DFT results

Q: What does r²SCAN give for Pd4Co2As3 in Amm2, orthorhombic?
A: The As 4p orbital occupancy per atom is 3.6 and the normalized first moment of the occupied As 4p projected density of states about EF is -5.19 eV.